First-principles data

| compound | space group | system | theory | remark | result | measured |
|---|---|---|---|---|---|---|
| HfZr$_2$N$_3$ | P$\bar{3}$m1 | - | PET-OMat-S (machine-learned potential) | - | shear modulus (VRH average) 140.8 GPa; E$_{Hill}$ 351.8 GPa; energy relative to the P$\bar{6}$m2 ordering 0.994 meV/atom; Poisson's ratio from the Hill-averaged bulk and shear moduli 0.249; polycrystalline longitudinal sound velocity 6.739 km s⁻¹; v$_t$ (polycrystal) 3.893 km s⁻¹ | - |
| WMoS$_4$ | P$\bar{6}$m2 | +1.5% biaxial strain parallel to (0001) | PBE+D3(BJ) | - | strain-induced change in total energy 6.652 meV/atom; direction-averaged in-plane stress σ$_{ip}$ (positive for tension) 4.169 GPa | - |
| NiCdO$_4$ | Amm2 | - | PBE+D3(BJ) | - | net magnetization 0.0 μB per atom | - |
| In$_3$GaSe$_4$ | P3m1 | uniaxially strained by -1% along [11$\bar{2}$0] | SevenNet-l3i5+D3(BJ) (machine-learned potential) | - | atomic volume 28 Å3/atom | - |
| Ba$_2$TiZrO$_6$ | P4/mmm | uniaxially strained by +1% along [100] | r²SCAN | - | atomic volume 14 Å3/atom | - |
| GeSi$_2$O$_6$ | C2 | +1% biaxial strain parallel to (001) | r²SCAN | - | maximum distance from Si to its first-shell neighbors 1.624 Å; out-of-plane strain normal to (001) -0.367 % | - |
| A15 Nb$_3$Pt | Pm$\bar{3}$n | -3% biaxial strain parallel to (111) | r²SCAN | - | length of lattice vector a 5.129 Å; density 11.69 g/cm^3; average distance from each atom to its closest neighbor 2.631 Å; shortest Pt nearest-neighbour distance 2.829 Å; maximum distance from Pt to its first-shell neighbors 2.905 Å; out-of-plane strain normal to (111) 3.602 % | unstrained Nb3Pt (Pm-3n): a = 5.153 Å, density 11.5 g/cm³ |
| hexagonal InGaO3 | P63/mmc | +1.5% uniaxial strain along [0001], other dimensions held | GGA-PBEsol | - | strain-induced change in total energy 1.953 meV/atom; uniaxial tensile stress (negative in compression) 4.009 GPa | - |
| WNbTe4 | P21/m | - | PBE+D3(BJ) | - | density 8.808 g/cm^3; average distance from each atom to its closest neighbor 2.767 Å; length of lattice vector a 6.457 Å; lattice parameter b 3.489 Å; c-axis lattice parameter 13.21 Å; lattice angle β of the conventional cell 94.11 deg | - |
| WMoO$_6$ | P4/mmm | pressure: 5 GPa | DFT-LDA | - | atomic volume 13 Å3/atom | - |
| InGe$_2$TaTe$_8$ | Cm | - | rev-vdW-DF2 | - | density of electronic states g(E) within roughly 0.4 eV on either side of the Fermi level 0.365 states/eV per atom | - |
| ScGaO$_3$ | Cm | under biaxial strain of -2.4% in the (010) plane, other dimensions fixed | r²SCAN | - | electron effective mass m* 0.47 m0 | - |
| Cs$_2$Ni$_2$Cl$_3$I$_3$ | Cm | uniaxially strained by +1% along [001] | HSE | - | maximum site-projected spin moment 1.601 μB | - |
| MgPdTe4 | P21/c | +1% biaxial strain in the (010) plane | GGA-PBEsol | - | density of electronic states g(E) within roughly 0.4 eV on either side of the Fermi level 0.462 states/eV per atom; strain-induced change in total energy 1.203 meV/atom; direction-averaged in-plane stress σ$_{ip}$ (positive for tension) 0.737 GPa | - |
| Na$_2$Ti$_8$CrO$_{19}$ | C2/m | - | r²SCAN | - | net magnetization 0.1 μB per atom | - |
| HfZrN2 | P4/mmm | - | GGA-PBEsol | - | heat of formation -1.9 eV per atom | - |
| LiAlTi$_2$O$_6$ | Pmm2 | - | SevenNet-l3i5 (machine-learned potential) | - | heat of formation -2.7 eV per atom | - |
| Cu$_2$CdSnO$_4$ | P$\bar{3}$1m | - | GGA-PBEsol | - | heat of formation -1.0 eV per atom | - |
| SnGeSi$_6$ | R3m | - | r²SCAN | without LO-TO splitting | highest phonon wavenumber at q = 0 (without LO–TO splitting) 482 cm-1 | - |
| Cu$_2$TeSe | P$\bar{6}$m2 | under biaxial strain of -3% in the (0001) plane, other dimensions fixed | MS2 | - | density of electronic states g(E) within roughly 0.2 eV on either side of the Fermi level 0.481 states/eV per atom; strain-induced change in total energy 24.12 meV/atom; direction-averaged in-plane stress σ$_{ip}$ (positive for tension) -7.619 GPa | - |
| Li$_2$NbPO$_6$ | R3 | same cell size and shape as Li$_2$NbSbO$_6$ | PBE0@PBE | - | calculated lowest direct bandgap 5.128 eV | - |
| hafnium zirconate (HfZrO$_4$) | P$\bar{4}$m2 | uniaxially strained by +1% along [110] | GGA-PBEsol | - | wavenumber of the lowest-lying optical phonon at the Brillouin zone centre (negative if imaginary) 86.30 cm-1; average high-frequency dielectric constant 5.370 | - |
| CuMgS$_2$ | C2/m | - | WC | - | atomic volume 17 Å3/atom | - |
| YLuO3 | P3m1 | +2.4% uniaxial strain along [0001], other dimensions held | GGA-PBEsol | - | uniaxial tensile stress (negative in compression) 4.432 GPa | - |
| NbWMo2 | Pm | -1% biaxial strain in the (001) plane | GGA-PBEsol | - | atomic volume 16 Å3/atom | - |
| NaW3O9 | P6/mmm | - | r²SCAN | doubtful: it includes the strain energy of another functional's geometry | heat of formation -2.3 eV per atom | - |
| FePtGe2 | P21 | -2.4% biaxial strain in the (001) plane | GGA-PBE | - | maximum distance from Fe to its first-shell neighbors 2.591 Å; out-of-plane strain normal to (001) 3.987 % | - |
| rhombohedral graphite (carbon) | R$\bar{3}$m | -1% biaxial strain parallel to (0001) | DFT-LDA | without LO-TO splitting | highest phonon wavenumber at q = 0 (without LO–TO splitting) 1661 cm-1 | unstrained C (diamond, Fd-3m): highest zone-centre phonon 1332 cm⁻¹ (single crystal, Raman) |
| MnFePtNi$_9$ | P4mm | +1% biaxial strain parallel to (110) | GGA-PBE | - | calculated electronic band gap 0.0 eV | - |
| VNiAs | F$\bar{4}$3m | same cell size and shape as VNiSb | GGA-PBEsol | - | net magnetization 0.7 μB per atom | - |
| titanium orthosilicate (TiSiO$_4$) | F$\bar{4}$3m | - | DFT-LDA | - | shear modulus (VRH average) 25.59 GPa; E$_{Hill}$ 71.75 GPa; elastic stiffness c11 144.7 GPa; elastic stiffness c12 110.8 GPa; elastic stiffness c44 33.69 GPa | - |
| MgZn$_4$CdO$_6$ | P3m1 | +1.6% biaxial strain parallel to (0001) | PET-OMAD-S+D3(BJ) (machine-learned potential) | - | strain-induced change in total energy 3.329 meV/atom; direction-averaged in-plane stress σ$_{ip}$ (positive for tension) 2.645 GPa | - |